Calculated properties

With MS1, we obtain for monoclinic Na4H4TeS3 [Cm] a hole effective mass (harmonic mean over directions) of 1.044 m0.